DFT results

YPt₆Ga [P4/mmm], neutral platinum vacancy defect (next to 2 Ga, 8 Pt and 2 Y), periodic cell with 32 atoms by r²SCAN => density of states within about 0.4 eV of the Fermi level 0.542 states/eV per atom
Sc5BiSe4 [Immm], neutral Sc vacancy (site 3 of 3), 30-atom cell by r²SCAN => density of states within about 0.4 eV of the Fermi level 0.534 states/eV per atom
Rb₂NbCl₆ [Fm-3m], sulfur substituting for chlorine, 1-in-24 replacement by HSE (remark: doubtful: the cells may be in different spin or electronic states, so their differences needn't come from the stated change) => density of states within about 0.4 eV of the Fermi level 0.426 states/eV per atom
Cs₂KNiF₆ [Fm-3m], barium substituting for cesium, 1-in-8 replacement by r²SCAN (remark: doubtful) => density of states within about 0.4 eV of the Fermi level 0.440 states/eV per atom, spin polarisation near the Fermi level -55.73 %, net spin moment of the cell 11 μB, largest spin moment on one atom 2.112 μB
Mg6PtIn2 [P31m], Co substituting for Pt, 1 in 6 by HSE12 => density of states within about 0.4 eV of the Fermi level 0.291 states/eV per atom
Ca₃Ga₂Ge₄ [C2/m], arsenic substituting for germanium (next to 1 Ga and 2 Ge), 1-in-12 replacement by r²SCAN => density of states within about 0.4 eV of the Fermi level 0.225 states/eV per atom
Ta₄Fe₁₅NiRh₄ [R3m] by GGA-PBEsol => density of states within about 0.4 eV of the Fermi level 1.085 states/eV per atom, spin polarisation near the Fermi level -3.18 %, largest spin moment on one atom 1.800 μB
Mg₄Zr₂Ag₃AuGa₄ [Pm] by vdW-DF3-opt2 => density of states within about 0.4 eV of the Fermi level 0.448 states/eV per atom
ordered W₀.₅Mo₂.₅Ir₂Pt [Pmm2] by r²SCAN => density of states within about 0.4 eV of the Fermi level 0.616 states/eV per atom
Zr4ZnGaC2 [P-6m2], Ta substituting for Zr (site 1 of 2), 1 in 16 by HSE => density of states within about 0.4 eV of the Fermi level 0.398 states/eV per atom
MgSc₃N [P1], neutral scandium vacancy defect (site 3 of 6), periodic cell with 30 atoms by GGA-PBEsol => density of states within about 0.4 eV of the Fermi level 0.983 states/eV per atom
L12 Ni3Ge [Pm-3m] by r2SCAN+rVV10 => density of states within about 0.4 eV of the Fermi level 0.634 states/eV per atom